Relaxed structures from a DFT study of Sb substituting for Si at the coincidence interface of C54 TiSi2(001) with Ta-terminated WC-type TaN(0001)

They can include metastable forms and reference structures, such as a clean host or a free molecule. Learned potentials proposed many of the starting structures, and made any amorphous part.

A periodic cell (N57SbSi83Ta76Ti42), relaxed in r2SCAN with the first 59 atoms held:
259
Lattice="11.873 4.1324 0 2.3153 12.3972 0 0.4343 0.3208 24.1686" pbc="T T T"
Si 9.677 5.184 0.043
Si 1.862 6.778 0.019
Si 11.534 9.243 0.044
Si 6.886 9.517 0.03
Si 9.254 13.651 0
Si 4.654 2.365 0.056
Si 4.646 5.151 0.074
Si 6.914 6.719 0.055
Si 11.966 6.687 0.053
Ti 7.105 4.066 0.214
Ti 4.449 7.797 0.209
Si 2.211 9.549 0.192
Ti 6.93 12.13 0.25
Si 11.642 14.684 0.176
Ti 2.358 3.856 0.275
Ti 9.185 8.05 0.252
Ti 11.47 12.011 0.262
Ti 2.332 12.211 0.251
Si 2.337 1.17 0.476
Si 9.191 10.695 0.472
N 4.454 2.196 20.539
N 1.575 2.393 20.547
N 8.96 4.377 20.502
N 6.085 4.59 20.497
N 3.201 4.788 20.518
N 10.556 6.762 20.51
N 7.686 6.989 20.485
N 4.837 7.207 20.481
N 1.982 7.398 20.511
N 12.201 9.172 20.499
N 9.325 9.377 20.541
N 6.466 9.595 20.469
N 3.54 9.807 20.475
N 8.063 11.978 20.526
N 5.159 12.203 20.525
N 12.563 14.166 20.527
N 9.671 14.342 20.477
N 14.159 16.542 20.509
N 10.945 11.767 20.552
Ta 7.452 3.585 21.884
Ta 4.952 8.907 21.865
Ta 6.556 11.261 21.943
Ta 8.157 13.649 21.947
Ta 4.6 3.892 22.011
Ta 1.677 4.059 21.974
Ta 11.893 5.793 21.985
Ta 8.993 6.063 21.969
Ta 6.201 6.26 21.992
Ta 3.402 6.442 21.974
Ta 10.73 8.451 21.969
Ta 7.803 8.623 21.984
Ta 2.095 9.028 22.011
Ta 12.369 10.837 21.98
Ta 3.634 11.432 21.972
Ta 11.091 13.462 21.982
Ta 12.641 15.888 22.016
Ta 2.965 1.464 22.104
Ta 9.436 11.041 22.095
Si 5.025 10.939 24.163
Ti 3.362 5.926 2.215
Ti 8.187 5.93 2.201
Si 8.253 3.186 2.299
Si 5.751 4.529 2.287
Si 10.544 4.511 2.308
Si 0.978 4.558 2.292
Si 5.798 7.329 2.283
Si 10.57 7.305 2.26
Si 3.296 8.664 2.296
Ti 5.725 10.055 2.278
Si 12.86 11.481 2.32
Ti 8.135 14.207 2.307
Ti 1.03 1.829 2.394
Si 3.491 3.165 2.383
Si 8.054 8.704 2.354
Ti 10.515 10.034 2.389
Si 3.424 11.458 2.376
Si 8.1 11.479 2.42
Si 5.772 12.805 2.42
Si 10.436 12.803 2.401
Ti 12.87 14.196 2.368
Si 8.142 4.55 4.419
Ti 5.785 5.925 4.443
Ti 10.555 5.928 4.43
Si 3.433 7.296 4.426
Si 8.211 7.293 4.406
Si 5.71 8.651 4.42
Si 5.74 11.427 4.444
Si 1.022 0.408 4.478
Ti 3.428 1.813 4.52
Si 1.083 3.226 4.5
Si 5.848 3.215 4.468
Si 3.369 4.557 4.455
Si 10.494 8.63 4.478
Ti 3.374 10.037 4.458
Ti 8.128 10.05 4.485
Ti 12.895 10.06 4.46
Si 10.529 11.447 4.488
Si 8.089 12.842 4.498
Si 12.854 12.805 4.477
Ti 10.496 14.224 4.479
Si 12.898 15.588 4.472
Ti 6.955 7.939 6.507
Si 6.916 10.883 6.502
Si 2.182 2.501 6.646
Si 6.949 2.498 6.628
Ti 4.598 3.865 6.615
Ti 9.372 3.865 6.597
Si 2.252 5.236 6.631
Si 7.027 5.21 6.584
Si 11.774 5.286 6.573
Si 4.529 6.575 6.592
Si 9.306 6.562 6.561
Ti 2.205 7.962 6.582
Ti 11.709 7.997 6.628
Si 4.606 9.353 6.563
Si 9.389 9.388 6.574
Si 2.17 10.734 6.571
Si 11.687 10.739 6.59
Ti 4.572 12.141 6.573
Ti 9.329 12.165 6.593
Si 11.723 13.518 6.581
Si 6.993 13.569 6.638
Si 2.327 1.105 8.711
Si 6.883 6.511 8.668
Ti 9.405 7.949 8.686
Si 2.252 9.379 8.671
Sb 7.013 9.382 8.716
Si 4.499 10.742 8.664
Si 9.402 10.806 8.665
Ti 11.735 12.14 8.699
Si 11.705 14.851 8.741
Ti 14.057 16.282 8.672
Si 4.587 2.479 8.799
Ti 7.025 3.856 8.846
Si 9.423 5.223 8.775
Si 4.634 5.257 8.766
Si 2.145 6.596 8.767
Si 11.712 6.607 8.775
Ti 4.548 7.971 8.773
Si 11.731 9.42 8.757
Ti 6.982 12.169 8.78
Si 9.412 13.54 8.759
Ti 2.207 3.866 8.86
Si 3.466 11.535 10.627
Ti 1.187 1.79 10.814
Ti 8.048 5.916 10.8
Si 8.316 8.448 10.79
Ti 10.37 10 10.812
Ti 13.035 14.264 10.81
Ti 3.328 5.736 10.858
Ti 5.711 10.091 10.887
Si 12.925 11.603 10.892
Si 10.493 12.666 10.864
Ti 8.274 14.397 10.86
Si 3.472 3.085 11.008
Si 8.498 3.09 11.02
Si 5.747 4.64 11.017
Si 10.788 4.597 11.011
Si 10.487 7.11 11.018
Si 5.753 7.454 11.03
Si 5.797 12.711 11.028
Si 3.42 8.525 11.077
Si 12.602 8.838 11.06
Si 8.093 11.636 11.102
Ta 2.979 1.506 13.247
Ta 7.794 8.65 13.204
Ta 12.347 10.765 13.241
Ta 3.662 11.475 13.153
Ta 11.024 13.494 13.221
Ta 7.376 3.67 13.267
Ta 4.584 3.867 13.255
Ta 1.782 4.047 13.284
Ta 11.93 5.807 13.276
Ta 9.106 6.069 13.272
Ta 6.177 6.223 13.251
Ta 10.739 8.451 13.258
Ta 4.934 8.866 13.3
Ta 2.016 9.04 13.265
Ta 9.474 11.074 13.267
Ta 6.536 11.261 13.31
Ta 12.589 15.802 13.252
Ta 3.323 6.51 13.377
Ta 8.144 13.591 13.361
N 1.58 2.396 14.738
N 8.939 4.375 14.724
N 10.583 6.783 14.746
N 7.702 6.984 14.707
N 12.231 9.134 14.738
N 9.323 9.379 14.7
N 6.434 9.595 14.732
N 3.541 9.815 14.716
N 10.944 11.774 14.718
N 5.151 12.207 14.716
N 12.541 14.151 14.726
N 9.657 14.38 14.736
N 14.143 16.536 14.698
N 4.464 2.197 14.755
N 6.065 4.594 14.752
N 3.215 4.812 14.767
N 4.841 7.199 14.767
N 1.918 7.415 14.767
N 8.054 11.954 14.772
Ta 3.661 11.476 16.148
Ta 2.962 1.465 16.179
Ta 7.464 3.644 16.167
Ta 4.58 3.858 16.187
Ta 1.706 4.071 16.184
Ta 11.956 5.817 16.17
Ta 9.08 6.042 16.164
Ta 6.205 6.26 16.172
Ta 3.321 6.473 16.194
Ta 10.701 8.43 16.17
Ta 7.824 8.65 16.156
Ta 4.936 8.87 16.171
Ta 2.05 9.085 16.171
Ta 12.313 10.821 16.176
Ta 9.437 11.035 16.177
Ta 6.549 11.257 16.179
Ta 11.046 13.428 16.167
Ta 8.164 13.645 16.191
Ta 12.654 15.825 16.161
N 4.461 2.19 17.637
N 1.585 2.405 17.635
N 8.965 4.37 17.614
N 6.083 4.585 17.621
N 3.203 4.799 17.636
N 10.58 6.763 17.621
N 7.704 6.984 17.615
N 4.824 7.199 17.62
N 1.939 7.415 17.629
N 12.198 9.153 17.627
N 9.321 9.375 17.622
N 6.442 9.592 17.613
N 3.55 9.814 17.61
N 10.935 11.762 17.627
N 8.055 11.977 17.631
N 5.161 12.203 17.623
N 12.546 14.157 17.62
N 9.668 14.369 17.623
N 14.156 16.547 17.615
Ta 4.94 8.869 19.049
Ta 2.962 1.466 19.1
Ta 7.466 3.64 19.058
Ta 4.582 3.855 19.084
Ta 1.702 4.074 19.085
Ta 11.954 5.818 19.079
Ta 9.081 6.038 19.066
Ta 6.201 6.253 19.062
Ta 3.326 6.465 19.076
Ta 10.698 8.433 19.076
Ta 7.825 8.655 19.062
Ta 2.057 9.083 19.073
Ta 12.319 10.821 19.08
Ta 9.442 11.039 19.097
Ta 6.554 11.261 19.07
Ta 3.667 11.478 19.064
Ta 11.053 13.425 19.075
Ta 8.167 13.643 19.077
Ta 12.661 15.821 19.073

A periodic cell (N57SbSi83Ta76Ti42), relaxed in r2SCAN with the first 59 atoms held:
259
Lattice="11.873 4.1324 0 2.3153 12.3972 0 0.4343 0.3208 24.1686" pbc="T T T"
Si 9.677 5.184 0.043
Si 1.862 6.778 0.019
Si 11.534 9.243 0.044
Si 6.886 9.517 0.03
Si 9.254 13.651 0
Si 4.654 2.365 0.056
Si 4.646 5.151 0.074
Si 6.914 6.719 0.055
Si 11.966 6.687 0.053
Ti 7.105 4.066 0.214
Ti 4.449 7.797 0.209
Si 2.211 9.549 0.192
Ti 6.93 12.13 0.25
Si 11.642 14.684 0.176
Ti 2.358 3.856 0.275
Ti 9.185 8.05 0.252
Ti 11.47 12.011 0.262
Ti 2.332 12.211 0.251
Si 2.337 1.17 0.476
Si 9.191 10.695 0.472
N 4.454 2.196 20.539
N 1.575 2.393 20.547
N 8.96 4.377 20.502
N 6.085 4.59 20.497
N 3.201 4.788 20.518
N 10.556 6.762 20.51
N 7.686 6.989 20.485
N 4.837 7.207 20.481
N 1.982 7.398 20.511
N 12.201 9.172 20.499
N 9.325 9.377 20.541
N 6.466 9.595 20.469
N 3.54 9.807 20.475
N 8.063 11.978 20.526
N 5.159 12.203 20.525
N 12.563 14.166 20.527
N 9.671 14.342 20.477
N 14.159 16.542 20.509
N 10.945 11.767 20.552
Ta 7.452 3.585 21.884
Ta 4.952 8.907 21.865
Ta 6.556 11.261 21.943
Ta 8.157 13.649 21.947
Ta 4.6 3.892 22.011
Ta 1.677 4.059 21.974
Ta 11.893 5.793 21.985
Ta 8.993 6.063 21.969
Ta 6.201 6.26 21.992
Ta 3.402 6.442 21.974
Ta 10.73 8.451 21.969
Ta 7.803 8.623 21.984
Ta 2.095 9.028 22.011
Ta 12.369 10.837 21.98
Ta 3.634 11.432 21.972
Ta 11.091 13.462 21.982
Ta 12.641 15.888 22.016
Ta 2.965 1.464 22.104
Ta 9.436 11.041 22.095
Si 5.025 10.939 24.163
Ti 3.357 5.922 2.214
Ti 8.179 5.927 2.204
Si 8.243 3.181 2.304
Si 5.745 4.526 2.28
Si 10.536 4.503 2.307
Si 0.972 4.552 2.291
Si 5.792 7.327 2.283
Si 10.562 7.298 2.26
Si 3.29 8.66 2.296
Ti 5.718 10.051 2.282
Si 12.854 11.474 2.321
Ti 8.126 14.197 2.304
Ti 1.022 1.821 2.393
Si 3.481 3.153 2.381
Si 8.049 8.7 2.356
Ti 10.509 10.028 2.388
Si 3.418 11.452 2.378
Si 8.095 11.472 2.42
Si 5.758 12.787 2.425
Si 10.428 12.797 2.401
Ti 12.861 14.19 2.371
Si 5.81 3.212 4.446
Si 3.352 4.551 4.447
Si 8.111 4.55 4.426
Ti 5.762 5.92 4.436
Ti 10.533 5.92 4.427
Si 3.413 7.29 4.426
Si 8.184 7.294 4.412
Si 5.693 8.642 4.421
Si 1.007 0.397 4.477
Ti 3.41 1.8 4.519
Si 1.064 3.215 4.497
Si 10.48 8.621 4.471
Ti 3.357 10.031 4.458
Ti 8.109 10.047 4.49
Ti 12.875 10.051 4.462
Si 5.754 11.412 4.474
Si 10.514 11.438 4.487
Si 8.068 12.833 4.501
Si 12.835 12.795 4.479
Ti 10.48 14.216 4.484
Si 12.879 15.582 4.478
Ti 6.933 7.976 6.535
Si 2.158 2.483 6.638
Si 6.907 2.553 6.574
Ti 4.573 3.854 6.609
Ti 9.34 3.859 6.599
Si 2.232 5.213 6.613
Si 6.992 5.252 6.597
Si 11.744 5.276 6.573
Si 4.513 6.571 6.588
Si 9.283 6.556 6.553
Ti 2.186 7.953 6.582
Ti 11.688 7.985 6.622
Si 4.587 9.338 6.559
Si 9.351 9.344 6.562
Si 2.154 10.727 6.575
Si 11.657 10.721 6.604
Si 6.894 10.754 6.582
Ti 4.551 12.123 6.575
Ti 9.296 12.111 6.58
Si 6.963 13.536 6.643
Si 11.718 13.499 6.589
Si 6.891 9.376 8.634
Si 4.561 10.692 8.646
Si 2.27 1.08 8.707
Si 2.126 6.55 8.733
Si 6.866 6.631 8.677
Ti 9.332 7.935 8.668
Si 2.256 9.382 8.676
Si 9.222 10.608 8.66
Ti 11.751 12.101 8.734
Si 11.773 14.9 8.739
Ti 14.05 16.279 8.67
Si 4.467 2.498 8.804
Ti 6.999 3.906 8.838
Si 9.4 5.24 8.77
Si 4.62 5.26 8.753
Si 11.662 6.593 8.777
Ti 4.535 7.973 8.76
Si 11.687 9.394 8.765
Ti 6.913 12.102 8.787
Ti 2.154 3.852 8.852
Sb 9.396 13.49 8.886
Si 7.979 8.581 10.58
Si 3.449 11.455 10.603
Ti 1.147 1.763 10.811
Ti 3.331 5.753 10.845
Ti 8.005 5.966 10.797
Ti 10.237 9.847 10.82
Ti 5.76 10.053 10.82
Ti 12.99 14.224 10.823
Si 13.171 11.565 10.892
Ti 8.053 14.427 10.931
Si 3.367 3.126 11.02
Si 8.517 3.189 11.036
Si 5.755 4.649 11.008
Si 10.772 4.6 11.017
Si 10.369 7.133 11.032
Si 5.711 7.438 11.017
Si 5.732 12.668 11.027
Si 3.461 8.62 11.078
Si 12.562 8.816 11.051
Si 8.079 11.579 11.109
Si 10.816 12.322 11.114
Ta 7.827 8.652 13.136
Ta 3.68 11.471 13.144
Ta 2.994 1.505 13.235
Ta 4.585 3.87 13.248
Ta 6.181 6.228 13.243
Ta 12.335 10.792 13.22
Ta 7.381 3.666 13.274
Ta 1.782 4.045 13.275
Ta 11.933 5.795 13.279
Ta 9.11 6.052 13.268
Ta 10.755 8.433 13.262
Ta 4.947 8.866 13.291
Ta 2.026 9.059 13.285
Ta 9.487 11.067 13.268
Ta 6.547 11.259 13.306
Ta 11.036 13.525 13.278
Ta 12.611 15.805 13.27
Ta 3.313 6.522 13.366
Ta 8.168 13.591 13.385
N 1.587 2.399 14.732
N 8.944 4.371 14.733
N 6.065 4.597 14.749
N 10.585 6.779 14.745
N 7.711 6.986 14.69
N 12.236 9.144 14.729
N 9.332 9.375 14.689
N 6.452 9.589 14.713
N 3.551 9.817 14.716
N 10.949 11.778 14.728
N 5.159 12.207 14.711
N 14.154 16.534 14.706
N 4.47 2.199 14.752
N 3.216 4.817 14.757
N 4.845 7.201 14.756
N 1.919 7.421 14.766
N 8.059 11.947 14.778
N 12.553 14.156 14.751
N 9.658 14.389 14.766
Ta 7.83 8.648 16.14
Ta 3.669 11.477 16.148
Ta 2.967 1.467 16.175
Ta 7.465 3.649 16.175
Ta 4.582 3.861 16.184
Ta 1.709 4.074 16.178
Ta 11.962 5.818 16.17
Ta 9.083 6.043 16.162
Ta 6.209 6.263 16.165
Ta 3.324 6.475 16.189
Ta 10.706 8.431 16.166
Ta 4.944 8.869 16.164
Ta 2.057 9.087 16.178
Ta 12.317 10.823 16.173
Ta 9.441 11.033 16.178
Ta 6.555 11.253 16.175
Ta 11.049 13.431 16.183
Ta 8.165 13.645 16.198
Ta 12.659 15.828 16.171
N 4.462 2.191 17.637
N 1.588 2.406 17.632
N 8.967 4.372 17.617
N 6.084 4.588 17.621
N 3.205 4.801 17.632
N 10.583 6.764 17.62
N 7.706 6.986 17.61
N 4.827 7.2 17.616
N 1.942 7.415 17.629
N 12.202 9.154 17.625
N 9.323 9.374 17.619
N 6.447 9.591 17.608
N 3.556 9.815 17.61
N 10.938 11.761 17.63
N 8.058 11.975 17.632
N 5.166 12.203 17.622
N 12.551 14.158 17.628
N 9.669 14.371 17.63
N 14.162 16.549 17.617
Ta 4.943 8.868 19.047
Ta 2.964 1.467 19.099
Ta 7.467 3.641 19.06
Ta 4.583 3.856 19.082
Ta 1.703 4.075 19.083
Ta 11.956 5.819 19.078
Ta 9.082 6.039 19.066
Ta 6.202 6.255 19.06
Ta 3.327 6.466 19.075
Ta 10.699 8.433 19.075
Ta 7.827 8.655 19.058
Ta 2.06 9.083 19.075
Ta 12.321 10.821 19.08
Ta 9.443 11.038 19.097
Ta 6.556 11.26 19.068
Ta 3.669 11.478 19.064
Ta 11.055 13.425 19.08
Ta 8.167 13.643 19.079
Ta 12.663 15.823 19.076

A periodic cell (N57SbSi83Ta76Ti42), relaxed in r2SCAN with the first 59 atoms held:
259
Lattice="11.873 4.1324 0 2.3153 12.3972 0 0.4343 0.3208 24.1686" pbc="T T T"
Si 9.677 5.184 0.043
Si 1.862 6.778 0.019
Si 11.534 9.243 0.044
Si 6.886 9.517 0.03
Si 9.254 13.651 0
Si 4.654 2.365 0.056
Si 4.646 5.151 0.074
Si 6.914 6.719 0.055
Si 11.966 6.687 0.053
Ti 7.105 4.066 0.214
Ti 4.449 7.797 0.209
Si 2.211 9.549 0.192
Ti 6.93 12.13 0.25
Si 11.642 14.684 0.176
Ti 2.358 3.856 0.275
Ti 9.185 8.05 0.252
Ti 11.47 12.011 0.262
Ti 2.332 12.211 0.251
Si 2.337 1.17 0.476
Si 9.191 10.695 0.472
N 4.454 2.196 20.539
N 1.575 2.393 20.547
N 8.96 4.377 20.502
N 6.085 4.59 20.497
N 3.201 4.788 20.518
N 10.556 6.762 20.51
N 7.686 6.989 20.485
N 4.837 7.207 20.481
N 1.982 7.398 20.511
N 12.201 9.172 20.499
N 9.325 9.377 20.541
N 6.466 9.595 20.469
N 3.54 9.807 20.475
N 8.063 11.978 20.526
N 5.159 12.203 20.525
N 12.563 14.166 20.527
N 9.671 14.342 20.477
N 14.159 16.542 20.509
N 10.945 11.767 20.552
Ta 7.452 3.585 21.884
Ta 4.952 8.907 21.865
Ta 6.556 11.261 21.943
Ta 8.157 13.649 21.947
Ta 4.6 3.892 22.011
Ta 1.677 4.059 21.974
Ta 11.893 5.793 21.985
Ta 8.993 6.063 21.969
Ta 6.201 6.26 21.992
Ta 3.402 6.442 21.974
Ta 10.73 8.451 21.969
Ta 7.803 8.623 21.984
Ta 2.095 9.028 22.011
Ta 12.369 10.837 21.98
Ta 3.634 11.432 21.972
Ta 11.091 13.462 21.982
Ta 12.641 15.888 22.016
Ta 2.965 1.464 22.104
Ta 9.436 11.041 22.095
Si 5.025 10.939 24.163
Ti 3.364 5.938 2.209
Ti 8.186 5.944 2.206
Si 8.252 3.199 2.301
Si 5.754 4.538 2.284
Si 10.545 4.527 2.305
Si 0.979 4.569 2.293
Si 5.799 7.342 2.282
Si 10.569 7.319 2.263
Si 3.297 8.675 2.296
Ti 5.727 10.068 2.282
Si 12.862 11.492 2.32
Ti 8.134 14.214 2.308
Ti 1.03 1.84 2.393
Si 3.489 3.164 2.377
Si 8.056 8.716 2.357
Ti 10.516 10.047 2.392
Si 3.427 11.469 2.377
Si 8.102 11.489 2.42
Si 5.767 12.802 2.425
Si 10.437 12.815 2.4
Ti 12.87 14.208 2.366
Si 3.38 4.564 4.43
Si 8.121 4.572 4.425
Ti 5.772 5.939 4.438
Ti 10.542 5.946 4.428
Si 3.428 7.309 4.422
Si 8.191 7.315 4.417
Si 5.705 8.662 4.423
Si 1.013 0.419 4.473
Ti 3.42 1.819 4.517
Si 1.074 3.237 4.498
Si 5.836 3.226 4.465
Si 10.477 8.648 4.484
Ti 3.364 10.051 4.458
Ti 8.116 10.067 4.49
Ti 12.882 10.077 4.463
Si 5.766 11.431 4.474
Si 10.513 11.467 4.492
Si 12.833 12.827 4.473
Si 8.081 12.851 4.503
Ti 10.485 14.241 4.481
Si 12.876 15.61 4.464
Ti 6.948 8.006 6.542
Si 2.154 10.792 6.548
Si 2.172 2.494 6.639
Si 6.935 2.527 6.619
Ti 4.593 3.882 6.613
Ti 9.352 3.891 6.594
Si 2.259 5.189 6.566
Si 7.004 5.266 6.597
Si 11.761 5.314 6.571
Si 4.527 6.593 6.596
Si 9.3 6.592 6.557
Ti 2.199 8.014 6.554
Ti 11.701 8.018 6.626
Si 4.603 9.37 6.558
Si 9.351 9.403 6.587
Si 6.911 10.788 6.584
Si 11.65 10.759 6.593
Ti 4.564 12.155 6.568
Ti 9.311 12.174 6.603
Si 11.709 13.539 6.594
Si 6.977 13.558 6.637
Si 6.939 9.421 8.642
Si 2.25 9.522 8.644
Si 4.608 10.74 8.636
Si 2.311 1.107 8.707
Si 6.906 6.657 8.678
Ti 9.32 7.977 8.671
Si 9.231 10.746 8.688
Ti 11.625 12.169 8.729
Si 9.366 13.584 8.739
Si 11.667 14.884 8.744
Ti 14.037 16.323 8.669
Si 4.573 2.486 8.787
Ti 7.02 3.897 8.834
Si 4.718 5.256 8.779
Si 9.395 5.266 8.77
Si 11.658 6.624 8.783
Ti 4.58 8.025 8.775
Si 11.583 9.383 8.755
Ti 6.956 12.152 8.773
Ti 2.186 3.842 8.853
Sb 2.109 6.651 8.883
Si 8.046 8.675 10.602
Si 3.504 11.528 10.582
Ti 1.175 1.808 10.812
Ti 8.03 6.013 10.801
Ti 10.336 10.01 10.836
Ti 5.759 10.075 10.819
Ti 13.07 14.384 10.802
Ti 3.465 5.713 10.934
Si 10.212 12.691 10.877
Ti 8.215 14.389 10.863
Si 3.447 3.094 11.002
Si 8.479 3.147 11.003
Si 5.839 4.618 11.037
Si 10.771 4.671 11.029
Si 10.353 7.212 11.022
Si 5.746 7.478 11.026
Si 5.772 12.701 11.018
Si 3.418 8.681 11.069
Si 12.546 8.774 11.072
Si 8.027 11.529 11.093
Si 12.528 11.907 11.105
Ta 7.814 8.644 13.148
Ta 3.66 11.459 13.13
Ta 2.992 1.498 13.24
Ta 6.184 6.229 13.24
Ta 11.032 13.473 13.201
Ta 7.386 3.668 13.269
Ta 4.596 3.865 13.251
Ta 1.788 4.035 13.283
Ta 11.943 5.802 13.285
Ta 9.12 6.063 13.269
Ta 10.748 8.434 13.282
Ta 4.935 8.863 13.29
Ta 2.006 9.025 13.26
Ta 12.355 10.728 13.282
Ta 9.464 11.052 13.285
Ta 6.538 11.257 13.303
Ta 12.588 15.802 13.251
Ta 3.319 6.5 13.402
Ta 8.162 13.583 13.361
N 1.589 2.389 14.741
N 8.943 4.37 14.728
N 6.069 4.592 14.749
N 7.71 6.983 14.693
N 9.326 9.368 14.704
N 6.443 9.583 14.712
N 3.538 9.806 14.704
N 10.946 11.762 14.72
N 5.152 12.2 14.707
N 12.542 14.146 14.72
N 9.665 14.371 14.732
N 14.147 16.527 14.693
N 4.473 2.191 14.751
N 3.222 4.801 14.772
N 10.585 6.773 14.754
N 4.846 7.194 14.764
N 1.915 7.41 14.781
N 12.234 9.113 14.761
N 8.056 11.943 14.773
Ta 7.826 8.644 16.145
Ta 3.663 11.47 16.141
Ta 2.968 1.458 16.177
Ta 7.467 3.639 16.166
Ta 4.586 3.852 16.186
Ta 1.711 4.063 16.19
Ta 11.961 5.809 16.172
Ta 9.082 6.036 16.164
Ta 6.21 6.257 16.167
Ta 3.325 6.467 16.199
Ta 10.703 8.421 16.179
Ta 4.939 8.865 16.163
Ta 2.053 9.08 16.171
Ta 12.315 10.813 16.187
Ta 9.438 11.028 16.181
Ta 6.551 11.249 16.173
Ta 11.048 13.422 16.163
Ta 8.167 13.638 16.189
Ta 12.656 15.819 16.16
N 4.464 2.185 17.636
N 1.588 2.399 17.636
N 8.967 4.365 17.613
N 6.086 4.583 17.62
N 3.207 4.794 17.638
N 10.581 6.757 17.624
N 7.705 6.981 17.612
N 4.828 7.196 17.619
N 1.941 7.412 17.633
N 12.201 9.147 17.633
N 9.32 9.37 17.623
N 6.443 9.588 17.608
N 3.552 9.811 17.606
N 10.935 11.759 17.629
N 8.056 11.972 17.63
N 5.163 12.197 17.619
N 12.547 14.153 17.619
N 9.67 14.364 17.621
N 14.159 16.541 17.614
Ta 4.941 8.867 19.047
Ta 2.964 1.463 19.099
Ta 7.467 3.638 19.057
Ta 4.584 3.853 19.083
Ta 1.704 4.071 19.087
Ta 11.956 5.815 19.079
Ta 9.081 6.036 19.066
Ta 6.202 6.252 19.061
Ta 3.327 6.463 19.078
Ta 10.698 8.43 19.079
Ta 7.825 8.652 19.06
Ta 2.058 9.082 19.073
Ta 12.32 10.819 19.083
Ta 9.442 11.036 19.097
Ta 6.555 11.258 19.067
Ta 3.668 11.475 19.062
Ta 11.054 13.423 19.075
Ta 8.168 13.64 19.076
Ta 12.662 15.819 19.072
